[r2SCAN] strontium aluminate (Pnma, #62): conduction-band effective mass along b = 0.31 m_0, electron effective mass along the c axis = 1.5 m_0, effective electron mass in the a direction = 2.0 m_0